DFT results

| Crystal | Theory | Remark | Adatom binding energy relative to the free atom (negative = bound) [eV] |
|---|---|---|---|
| single Mo adatom on the Cu_0.75Bi_0.25 top layer of Cu(111) | r²SCAN+rVV10 | this method missed its lab check on metal adatoms; the adatom is metastable, as it's lower once it enters or rearranges the surface; functionals disagree on its spin; the added element's arrangement is assumed | -2.540 |